Simulation summary

Formula	Space group	System	expt.	Theory	Net magnetic moment [μB per atom]
Pt2FeNi2Si2	C2/m	spins up-up-down	-	DFT (LDA)	0.08
Heusler MnNi2Sb	-	-1% uniaxial strain along [001]	unstrained MnNi2Sb (Fm-3m): saturation moment per atom 0.825 μB	DFT-PBEsol	0.98
FeGaO4	P21/c	on the lattice of RuGaO4	-	DFT-r2SCAN	0.51
ordered Mn3Si0.5Ge0.5C	I-42m, no. 121	+3% biaxial strain in the (001) plane	-	DFT-r2SCAN	1.54